At the r2SCAN, averaged at 300 K level, TlCrGeS₄ [P2/m, monoclinic] shows a ⟨mh*⟩ of 0.86 m0.

According to r2SCAN meta-GGA, SrSn₃ [I4mm, tetragonal] has a formation energy per atom of -0.35 eV/atom.

According to HSE06 hybrid DFT, NH₄InBr₂ [F4̄3m, cubic] has a computed smallest direct band-gap energy Eg,dir of 4.08 eV.

At the DFT-LDA level, Tl6Si2O7 [R-3] shows a magnetic moment per atom of 0.00 μB/atom.

At the r2SCAN meta-GGA level, Ca₂BeN₂ [I4/mmm, tetragonal] shows a volumetric mass density of 2.69 g/cm^3, an E_hull (compound itself excluded from the hull) of -31 meV atom⁻¹ and an atomization energy per atom of 4.65 eV/atom.

At the DFT (PBEsol) level, RbGaH₄ [F4̄3m, cubic] shows a computed band gap of 4.56 eV.

At the HSE06 hybrid DFT level, Sr₂SiSeS₃ [P2₁, monoclinic] shows a computed smallest direct band-gap energy Eg,dir of 4.16 eV.

According to r2SCAN+rVV10, TlZnMoO₄(OH) [P2₁, monoclinic] has a magnetic moment per atom of 0.00 μB/atom.